Simulation summary

bare Cu(111) versus methylated amorphous SiO2 (a model of SiOCH), with 2.8 Si-CH3 and 1.4 OH per nm², initial uptake of bis(cyclopentadienyl)cobalt after the inhibitor (dimethylamino)trimethylsilane (100 Pa; a full layer wherever it stays), precursor at 10 Pa | transition-state theory on r2SCAN+rVV10 (no better than guessing on published processes) (remark: this method missed its lab check on sticking probabilities; first steps on ideal surfaces, not a film's selectivity; one patch of a glass that a learned potential made; the slab may have a lower form; this approach missed its lab check on selectivity; uptake on Cu(111) may be too high) | log10 of the uptake rate on Cu(111) over that on SiOCH (150 °C): 14.4 | log10 of the uptake rate on Cu(111) over that on SiOCH (250 °C): 11.3 | log10 of the uptake rate on Cu(111) over that on SiOCH (350 °C): 9.3